Simulation summary

[r²SCAN] AgZn5Al2 (Pbam): mean Bader basin volume V_Bader of Ag = 19.6 Å3, mean Bader basin volume V_Bader of Zn = 15.4 Å3, mean Bader basin volume V_Bader of Al = 12.4 Å3
[r2SCAN+rVV10] K2SrUTe4 (P2/m): mean Bader basin volume V_Bader of K = 22.8 Å3, mean Bader basin volume V_Bader of Sr = 20.3 Å3, mean Bader basin volume V_Bader of U = 23.4 Å3, mean Bader basin volume V_Bader of Te = 52.8 Å3
[r2SCAN+rVV10] CsAuPSe2S (C2/m): mean Bader basin volume V_Bader of Cs = 35.9 Å3, mean Bader basin volume V_Bader of Au = 31.1 Å3, mean Bader basin volume V_Bader of P = 13.1 Å3, mean Bader basin volume V_Bader of Se = 30.1 Å3, mean Bader basin volume V_Bader of S = 33.5 Å3
[r²SCAN] Hf2ZrSi2 (P4/mbm): mean Bader basin volume V_Bader of Hf = 15.9 Å3, mean Bader basin volume V_Bader of Zr = 16.6 Å3, mean Bader basin volume V_Bader of Si = 21.3 Å3
[r²SCAN] Zr2Ir12Si7 (P-3): mean Bader basin volume V_Bader of Zr = 13.4 Å3, mean Bader basin volume V_Bader of Ir = 18.9 Å3, mean Bader basin volume V_Bader of Si = 7.7 Å3
[r²SCAN] Hf4Rh7Ge6 (Im-3m): mean Bader basin volume V_Bader of Hf = 13.2 Å3, mean Bader basin volume V_Bader of Rh = 17.2 Å3, mean Bader basin volume V_Bader of Ge = 15.7 Å3
[r²SCAN] CaIrGe2 (Immm): mean Bader basin volume V_Bader of Ca = 13.2 Å3, mean Bader basin volume V_Bader of Ir = 24.4 Å3, mean Bader basin volume V_Bader of Ge = 19.9 Å3
[r²SCAN] Sc6BiP4 (Cmcm): mean Bader basin volume V_Bader of Sc = 12.4 Å3, mean Bader basin volume V_Bader of Bi = 41.6 Å3, mean Bader basin volume V_Bader of P = 28.2 Å3
[r²SCAN] Sr3Si5 (P-62m): mean Bader basin volume V_Bader of Sr = 20.2 Å3, mean Bader basin volume V_Bader of Si = 28.6 Å3
[r²SCAN] Ni2Pt8Cu (C2/m): mean Bader basin volume V_Bader of Ni = 9.9 Å3, mean Bader basin volume V_Bader of Pt = 15.9 Å3, mean Bader basin volume V_Bader of Cu = 10.1 Å3
[r2SCAN+rVV10] BiGaV2S6 (P21/m): mean Bader basin volume V_Bader of Bi = 21.6 Å3, mean Bader basin volume V_Bader of Ga = 12.4 Å3, mean Bader basin volume V_Bader of V = 9.8 Å3, mean Bader basin volume V_Bader of S = 25.0 Å3
[r²SCAN] Ni2PtZn (I-4m2): mean Bader basin volume V_Bader of Ni = 10.9 Å3, mean Bader basin volume V_Bader of Pt = 17.8 Å3, mean Bader basin volume V_Bader of Zn = 10.2 Å3
[r²SCAN] Cu3Ag (C2/m): mean Bader basin volume V_Bader of Cu = 12.0 Å3, mean Bader basin volume V_Bader of Ag = 15.7 Å3
[r²SCAN] SrCd(SeO3)2 (P21/c): mean Bader basin volume V_Bader of Sr = 17.1 Å3, mean Bader basin volume V_Bader of Cd = 15.9 Å3, mean Bader basin volume V_Bader of Se = 17.1 Å3, mean Bader basin volume V_Bader of O = 16.0 Å3
[r²SCAN] SrIr3Ga4 (P4/mmm): mean Bader basin volume V_Bader of Sr = 17.1 Å3, mean Bader basin volume V_Bader of Ir = 24.6 Å3, mean Bader basin volume V_Bader of Ga = 14.1 Å3
[r2SCAN+U] orthorhombic FeGaO3: mean Bader basin volume V_Bader of Fe = 7.8 Å3, mean Bader basin volume V_Bader of Ga = 7.7 Å3, mean Bader basin volume V_Bader of O = 12.3 Å3
[r²SCAN] CePu4Co3 (P4/mbm): mean Bader basin volume V_Bader of Ce = 20.2 Å3, mean Bader basin volume V_Bader of Pu = 21.9 Å3, mean Bader basin volume V_Bader of Co = 18.0 Å3
[r²SCAN] La2Cu3In (Fmmm): mean Bader basin volume V_Bader of La = 23.9 Å3, mean Bader basin volume V_Bader of Cu = 21.0 Å3, mean Bader basin volume V_Bader of In = 28.5 Å3
[r2SCAN+rVV10] CsCdAmTe3 (Cmcm): mean Bader basin volume V_Bader of Cs = 39.5 Å3, mean Bader basin volume V_Bader of Cd = 22.6 Å3, mean Bader basin volume V_Bader of Am = 23.0 Å3, mean Bader basin volume V_Bader of Te = 47.3 Å3
[r²SCAN] Ca2LaRuO6 (P-1): mean Bader basin volume V_Bader of Ca = 11.7 Å3, mean Bader basin volume V_Bader of La = 17.9 Å3, mean Bader basin volume V_Bader of Ru = 9.7 Å3, mean Bader basin volume V_Bader of O = 13.6 Å3
[r2SCAN+rVV10] RaSrBiI (R3m): mean Bader basin volume V_Bader of Ra = 36.4 Å3, mean Bader basin volume V_Bader of Sr = 23.0 Å3, mean Bader basin volume V_Bader of Bi = 62.5 Å3, mean Bader basin volume V_Bader of I = 58.7 Å3
[r2SCAN+rVV10] K2CuTe2 (C2/m): mean Bader basin volume V_Bader of K = 22.7 Å3, mean Bader basin volume V_Bader of Cu = 20.4 Å3, mean Bader basin volume V_Bader of Te = 49.2 Å3
[r2SCAN+rVV10] Ag3IBr6 (P21): mean Bader basin volume V_Bader of Ag = 20.5 Å3, mean Bader basin volume V_Bader of I = 33.5 Å3, mean Bader basin volume V_Bader of Br = 33.6 Å3
[r²SCAN] TaMoFe (P4/nmm): mean Bader basin volume V_Bader of Ta = 15.1 Å3, mean Bader basin volume V_Bader of Mo = 16.4 Å3, mean Bader basin volume V_Bader of Fe = 13.5 Å3